{"formula": "InGaMgO₄", "sg": "R3m", "case": "under biaxial strain of +1.6% in the (0001) plane", "xc": "optB88-vdW", "E_strain [meV atom⁻¹]": 4.930, "avg. in-plane stress (+ = tension) [GPa]": 3.821}